compound, system, theory, remark, "ε(-1/-2) − E_VBM, In₀.₅Ga₀.₅As [eV]"
V_O–2H complex near the Al₂O₃/As-terminated In₀.₅Ga₀.₅As(001) interface, "1.0 Å from the upper As-terminated (001) face of In₀.₅Ga₀.₅As, interface 1, into amorphous Al₂O₃", hybrid DFT (HSE06), one site in one model; a metastable level; includes a wider rearrangement of the stack; this method missed its lab check, 0.24